Computed values

With MACE-MPA-0 (machine-learned potential), we obtain for intermetallic Pd7In in No. 139 (uniaxial strain ε = -1.5% along [001]) an average volume per atom of 16.0 Å³ per atom.

Calculations on Cu2HgSiS2Se2 in No. 42 with GGA-PBEsol yield a harmonic average of the effective mass of holes over crystal directions of 0.401 mₑ, an arithmetic mean of the Voigt and Reuss shear moduli of 26.64 GPa, a modulus of elasticity (Hill average) of 71.47 GPa, a Poisson's ratio (Hill) of 0.341 and a longitudinal wave speed cL in a polycrystal of 4.342 km/s.

Calculations on Zr6N6TeS2 in No. 162 with mBEEF yield an average volume per atom of 15.3 Å³ per atom.

With r²SCAN, we obtain for Sc2Ag2Cu2MgIn in No. 115 a heat of formation of -0.27 eV atom⁻¹.

With GGA-PBEsol, we obtain for Sr4Ni3Sb (strontium nickel antimonide) in No. 25 an average volume per atom of 26.9 Å³ per atom.

With r²SCAN, we obtain for intermetallic TaCoGa2 in No. 63 a Debye temperature derived from elastic moduli of 350.7 K.

Calculations on tetragonal CrB with GGA-PBEsol yield a unit cell dimension a of 2.893 angstrom, a c-axis lattice parameter of 15.54 angstrom, a ρ of 6.417 g/cm^3 and a mean nearest-neighbour distance of 1.953 angstrom. When it is measured, a = 2.94, c = 15.72 Å (MoB type (low-temperature modification)) and the density is 6.14 g/cm³ (tetragonal).

Calculations on YLuCr2O8 (yttrium lutetium chromium oxide) in No. 119 (spin polarization neglected) with r²SCAN yield a near-Fermi-level density of states (DOS, window half-width ≈ 0.4 eV) of 0.791 states/eV per atom and an energy difference ΔE relative to the ferromagnetically initialised solution of 373.8 meV per Cr atom.

With HSEsol, we obtain for SbCr2AlO6 in R3 a CBM effective mass of 0.69 mₑ.

With DFT-LDA, we obtain for ordered Si0.5Ge0.25Sn0.25 in No. 25 ((001) plane strained biaxially by +4.5%) a lowest zone-center optical phonon frequency (negative if imaginary) of 79.26 cm-1.

Calculations on NaCrS2 (sodium chromium sulfide) in No. 164 with PET-OMat-S (machine-learned potential) yield a compression modulus of 58 GPa.

With HSE, we obtain for VIn3O6 (vanadium indium oxide) in No. 146 (spin-polarized, FM) a total magnetic moment per atom of 0.20 μB/atom.